Calculated properties

Formula, Symmetry, Theory, Remark, Formation energy [eV per atom]
CCr2Sc2Si2, C2/m, r²SCAN-L, doubtful: it includes the strain energy of another functional's geometry, -0.56